First-principles data

a ZnS₀.₆₈₇₅Te₀.₃₁₂₅/GaAs heterostructure, coherently strained to (110)-oriented GaAs was studied in HSE06+SOC (remark: this method failed a lab check: barrier for electrons), where its electron barrier from the first layer into the second equals -0.083 eV.
Ge(100) covered by CdZnTe₂(001) [zincblende (100)] was studied in r2SCAN+rVV10, where its work of separation equals 0.90 J/m², its shortest distance across equals 2.38 Å and its interface dipole equals -0.23 eV.